Computed values

## gas-phase dissociative ionization e⁻ + AsH2(OtBu) → AsH2 + OtBu⁺ (rearranged) + 2 e⁻
PBE0-D3(BJ)//ωB97X-D3(BJ) results
remark: not checked against measurements
thermodynamic threshold energy at 0 K: 8.57 eV

## erbium-doped tetragonal ZrO2 (space group P42/nmc) with Er on 18.8% of its cation sites and compensating vacancies on 4.69% of its O sites, zero external stress, random alloy modelled by one Zr26Er6O61 SQS
r2SCAN+rVV10 results
remark: this method missed its lab check; the polar phase is strongly distorted; a more distorted form of the stress-free polar phase is lower; nearer to cubic than to tetragonal
energy difference from the polar Pca2_1 phase, E − E(Pca2_1): -72.6 meV per formula unit

## the reaction N2H4* + I* → NH2NH* + HI* on Mo(321)
harmonic transition-state theory on rev-vdW-DF2 results
remark: this method missed its lab check on barriers
200 °C forward rate constant per site at unit coverages, log10(k/s⁻¹): -3.9
300 °C forward rate constant per site at unit coverages, log10(k/s⁻¹): -1.0
400 °C forward rate constant per site at unit coverages, log10(k/s⁻¹): 1.1
base-10 logarithm of the per-site reverse rate constant in s⁻¹ at 300 °C and unit coverages: 9.6

## gaseous CHClI2, name: chlorodiiodomethane
PBE0-D3(BJ)//ωB97X-D3(BJ) results
IE_v: 9.13 eV

## reaction RhCp(CO)2* → Rh(cyclo[CCHCHCHCH])(CO)2* + H* on Rh(111)
harmonic transition-state theory on RPBE//rev-vdW-DF2 results
remark: a ligand is bound by another atom than usual; it probably has a faster way to split
base-10 logarithm of the per-site reverse rate constant in s⁻¹ at 300 °C and unit coverages: 2.7

## gaseous CHF2CF2CHF2, name: 1,1,2,2,3,3-hexafluoropropane
ωB97M-V without VV10//ωB97X-D3(BJ) results
μ_tot: 1.58 D
static electronic polarizability (α_xx + α_yy + α_zz)/3: 6.54 Å^3

## amorphous mixed oxide of indium, gallium and zinc in the atomic proportions 3:1:2, Ga atom (bonded to 4 O; 3.06 Å from the defect) at interstitial H (charge +1; as a hydroxyl; nearest metals Zn at 2.2 Å, Ga at 2.5 Å, Ga at 2.8 Å, Zn at 2.8 Å and In at 3.0 Å)
DFT (r2SCAN) results
remark: such values missed their lab check; a learned potential made the glass; the sign means little, as η is near 1
⁷¹Ga quadrupole coupling C_Q (eQV_zz/h): -10.8 MHz
quadrupolar asymmetry parameter η_Q: 0.98

## CaPtSi (calcium platinum silicide) (Pnma), structure optimized with r2SCAN, axes chosen so that c > a > b
r2SCAN + spin-orbit coupling + Boltzmann transport with a constant mean free path results
remark: the same calculation in r2SCAN missed its lab check; a component's sign depends on the scattering that is assumed
normal Hall coefficient at 295 K (low field along a, negative for n-type conduction): 2.97 ×10⁻¹⁰ m³/C
ordinary R_H (B ∥ b, B → 0, 295 K): -1.69 ×10⁻¹⁰ m³/C
R_H (ordinary, B → 0, B ∥ c, T = 295 K, negative if electron-like): -0.467 ×10⁻¹⁰ m³/C
direction-averaged initial slope dρ_H/dB of the ordinary Hall resistivity at 295 K (negative if electron-like): 0.272 ×10⁻¹⁰ m³/C

## gaseous Si(iPr)Cl3, name: trichloro(isopropyl)silane
ωB97M-V//ωB97X-D3(BJ) results
remark: not checked against measurements
IE_v: 10.71 eV
adiabatic ionization potential: 9.72 eV
anion vertical detachment energy: 2.38 eV

## polar orthorhombic (Pca21) HfO2 with uncompensated vacancies on 3.12% of the O sites, (001) film at 0% biaxial strain, Hf32O62 cell, lowest unconstrained path found for polarization reversal in 32 formula units
HSE06 on r2SCAN+rVV10 geometries results
remark: not checked against measurements; a path that begins at a vacancy wasn't tried
energy barrier to polarisation reversal, ΔE_b: 43.2 meV per formula unit

## single chlorine solute atom on a substitutional site 3.1 Å below the (100) surface of tungsten
r2SCAN+rVV10 on rescaled rev-vdW-DF2 geometries results
remark: the same calculation in rev-vdW-DF2 missed its lab check on pure metals
Cl_W defect formation energy with chemical potentials fixed by gas-phase HCl minus ½ H2 for Cl and the elemental solid for W: 5.23 eV
energy of the impurity at this site relative to the same kind of site 4.6 Å deep (negative means more stable here): -0.54 eV

## wurtzite Al0.83Sc0.17N with Lu on 16.7% of the cation sites, stress-free, one quasi-random Al32Sc8Lu8N48 cell
r2SCAN+rVV10 results
crystal volume per cation-sublattice site: 23.65 Å^3
lattice parameter ratio c/a: 1.537
mean dimensionless internal parameter, u: 0.3936

## V_O in amorphous In-Ga-O (In:Ga = 1:1 at. ratio), mean over sites, E_F = E_CBM, vs. ½O2
DFT (r2SCAN) results
remark: a learned potential made the glass; not checked against measurements
ΔE_f (charge +2): 2.88 eV

## TS geometry for migration of atomic oxygen into Nb(110), between the most stable absorbed states of O at depths ≤ 2.15 Å and 2.15–4.3 Å, at 1.6 atoms/nm²
rev-vdW-DF2 results
frequency ν of the softer of the two O vibrations perpendicular to the diffusion path, host held fixed: 507 cm⁻¹
higher of the two O vibrational frequencies perpendicular to the path (host atoms fixed): 534 cm⁻¹

## defect complex of an oxygen vacancy and an added nitrogen atom near the a-Al2O3/a-InGaZn4O7 heterointerface, in the amorphous Al2O3, 0.2 Å away from interface 1
HISS results
remark: one site in one model; a nearby site is lower; a lower state of another sort isn't counted; a lower structure may be missing; includes a wider rearrangement of the stack; not checked against measurements
DFT reaction energy of passivation against N2 molecules, E_F at mid-gap in amorphous InGaZn4O7 (negative values exothermic): 2.49 eV
ΔE of the reaction defect + NH3 → passivated defect + 3/2 H2 at E_F = midgap of amorphous InGaZn4O7 (ΔE < 0 exothermic): 3.72 eV

## perovskite-type SrTiO3 in which calcium replaces 4 of the strontium atoms in 8 formula units, one quasi-random cell, (001) film clamped to the lattice of SrRuO3, space group Pm, pseudocubic axes a ≤ b
DFT-PBEsol results
remark: not checked against measurements; the perovskite cell's tilts and polarity may come from its cation order; for one orientation of the dopants
mean metal–anion–metal bridging angle between octahedra: 160.2 °